DFT results

According to SCAN, orthorhombic V₁₂AlSn₃ (Pmmm) (remark: doubtful) has an electronic DOS in a window of about ±0.4 eV centered on the Fermi energy of 1.154 states/eV per atom. At the PBE level, hexagonal Ta₂HfSnS₄ (P6̄m2) shows an electronic DOS in a window of about ±0.4 eV centered on the Fermi energy of 0.486 states/eV per atom. At the r²SCAN level, rhombohedral B₁₃N₂ (R3̄m) (at 8 GPa) shows an electronic DOS in a window of about ±0.4 eV centered on the Fermi energy of 0.175 states/eV per atom. According to optB88-vdW, monoclinic TiPt₃SSe₇ (Pm) (remark: doubtful) has an electronic DOS in a window of about ±0.4 eV centered on the Fermi energy of 0.236 states/eV per atom.